Simulation summary

compound, symmetry, system, functional, result
trigonal Nb3MoAl2C2, #156, -, DFT (r2SCAN), volume per atom 14.2 Å^3/atom
monoclinic KBe2F5, #5, -1% uniaxial strain along [001], hybrid DFT (HSE06), "calculated direct gap E_g,dir 9.507 eV; E(ε) − E(0) 0.262 meV atom⁻¹; uniaxial normal stress (compression negative) -0.230 GPa"
Ti2Ir2CoCuAl2, P-4m2, spins parallel, WC, magnetization M 0.15 μB/atom
tetragonal CrTaF6, #139, -, DFT-PBEsol, volume per atom 17.4 Å^3/atom
triclinic CsRbLi2GeO4, #2, -, DFT-PBEsol, volume per atom 15.5 Å^3/atom
tetragonal WCoNi2, #139, -, PET-OMat-S (machine-learned potential), shear modulus (VRH average) 111.4 GPa; Hill Young's modulus E_H 290.0 GPa; second-order elastic constant C11 344.1 GPa; second-order elastic constant C12 226.4 GPa; second-order elastic constant C13 171.2 GPa; second-order elastic constant C33 361.9 GPa
orthorhombic V2Sn, #63, on the lattice of V2Al, hybrid DFT (HSE06), calculated band gap E_g 0.00 eV
tetragonal Cs2InBr5, #123, -, DFT (r2SCAN), volume per atom 41.6 Å^3/atom